Simulation summary

We ran DD-PBE0 on HSE06 geometries on N on O's site next to interstitial Cu in alpha-quartz SiO2 (P3221) (charge +1, spin 1/2, about C1 symmetry, nucleus: O with 2 Si at 1.63 to 1.64 Å, 2.64 Å from the atom with the most spin) and found that its isotropic ¹⁷O hyperfine coupling a is -11.2 MHz, its axial ¹⁷O hyperfine coupling b (A∥ = a + 2b) is -2.28 MHz, its quadrupole coupling eQVzz/h of ¹⁷O is -5.12 MHz and its net spin on the atom (in its Voronoi cell) is 0.010 electrons.
When Cu on Zn's site next to a vacancy of Zn in wurtzite ZnO (P63mc) (charge -2, spin 1/2, about Cs symmetry, nucleus: O with 4 Zn at 1.96 to 1.99 Å, 4.87 Å from the atom with the most spin, mean of 2 alike) is calculated with PBEsol on HSE06 geometries, the isotropic ¹⁷O hyperfine coupling a is -0.64 MHz, the axial ¹⁷O hyperfine coupling b (A∥ = a + 2b) is -0.79 MHz and the net spin on the atom (in its Voronoi cell) is 0.004 electrons.